MoTa₂ZrS₈ (Pmm2), neutral molybdenum on the tantalum site (site 2 of 2), 24-atom cell, from the pure elements
functional: r2SCAN+rVV10
E_f: 0.84 eV

YIn2SnSe4 (P2/m), neutral Se-on-Sn antisite, 32-atom cell, from the pure elements
functional: PET-OMAD-S (machine-learned potential)
remark: doubtful: the cell's symmetry or starting geometry may have kept it from a lower structure
E_f: 1.49 eV

Sc3HfAl8 (P3m1), neutral C interstitial, 36-atom cell, from the pure elements
functional: optPBE-vdW
remark: doubtful: it includes the strain energy of another functional's geometry
E_f: 1.34 eV

CrW₂TeO₁₂ (P1), neutral oxygen vacancy defect (site 10 of 12), 32-atom cell, from the pure elements
functional: r2SCAN+rVV10
remark: doubtful: it includes the strain energy of another functional's geometry
E_f: 2.11 eV